NbPdSi (Pnma), (110) surface, 9.7 Å film by PET-OMAD-S (machine-learned potential) => surface energy 2.37 J/m2
CoAl3(100) slab (P42/mnm), 15.5 Å thick film by PET-OMat-S (machine-learned potential) => surface energy 1.81 J/m2
SrPtO3 (R-3), (10-11) surface, 9.2 Å film by r2SCAN+rVV10 (remark: doubtful: it includes the strain energy of another functional's geometry) => surface energy 1.41 J/m2
Co2Sb3(10-11) slab (R-3c), 10.5 Å thick film by PET-OMat-S (machine-learned potential) => surface energy 1.00 J/m2
CaCu4Zn4 (I4/m), (101) surface, 7.6 Å film by HSE03 (remark: doubtful: it includes the strain energy of another functional's geometry) => surface energy 1.02 J/m2
KLi2SbSe4(100) slab (I-42m), 7.0 Å thick film by GGA-PBEsol => surface energy 0.24 J/m2
YPdAs(100) slab (Pnma), 3.5 Å thick film by HISS+SOC (remark: doubtful: it includes the strain energy of another functional's geometry) => surface energy 1.30 J/m2
PbSn4Se5(100) slab (C2/m), 6.1 Å thick film by LDA (remark: doubtful: it includes the strain energy of another functional's geometry) => surface energy 0.53 J/m2